Simulation summary

Formula, Symmetry, Functional, Result
AlFe3Si2, #164, r2SCAN meta-GGA, theoretical density 6.62 g/cm^3; formation energy with respect to competing phases 7 meV/atom; cohesive energy Ec 4.77 eV/atom; density of states at the Fermi level 0.50 per eV per atom
SiTe, #164, optB86b-vdW, theoretical density 4.64 g/cm^3; formation energy with respect to competing phases 81 meV/atom; density of states at the Fermi level 0.09 per eV per atom
Cr6TbGe6, #38, r2SCAN meta-GGA, theoretical density 7.31 g/cm^3; formation energy with respect to competing phases -22 meV/atom; density of states at the Fermi level 0.33 per eV per atom
Ti8ON4, P-4m2, r2SCAN meta-GGA, theoretical density 5.05 g/cm^3; formation energy with respect to competing phases 53 meV/atom; cohesive energy Ec 6.27 eV/atom; density of states at the Fermi level 0.60 per eV per atom